Simulation summary

When the reaction Zr* + 4 F* + 3 HCl(g) → Zr vacancy + ZrFCl3(g) + 3 HF(g) at a top Zr atom (originally bonded to 6 F; already out on the surface, 6.4 Å from its lattice site) on F-terminated m-ZrO2(-111) (18.0 F nm⁻²) (in a rebuilt form of the surface, 1.33 nm² cell) is calculated with ωB97M-V//r²SCAN+rVV10 (remark: r2SCAN+rVV10 missed its lab check on which materials etch; the surface has many rebuilt forms, and lower ones may exist; the surface is metastable, as it has a lower form), the overall reaction energy per removed atom is 3.19 eV.
We ran r²SCAN+rVV10 on the reaction Cu* + Cl* + 2 PEt3(g) → Cu vacancy + CuCl(PEt3)2(g) at a top Cu atom (originally bonded to 3 Cl) on (110)-oriented CuCl surface (1.60 nm² cell) (remark: not checked against measurements; the whole slab distorted, so it may not be the real surface) and found that its overall reaction energy per removed atom is -0.74 eV.
We ran r²SCAN+rVV10 on the etch reaction GaF3(s) + 2 Htfac(g) → GaF(tfac)2(g) + 2 HF(g) (tfac = trifluoroacetylacetonate) of bulk GaF3 [R-3c] and found that its overall reaction energy per removed atom is 1.86 eV.
We ran rev-vdW-DF2//r²SCAN+rVV10 on the reaction Zr* + 4 F* + N2H4(g) → Zr vacancy + ZrF4(N2H4)(g) at a top Zr atom (originally bonded to 6 F) on β-ZrF4(100) surface (1.54 nm² cell) (remark: not checked against measurements) and found that its overall reaction energy per removed atom is 1.59 eV.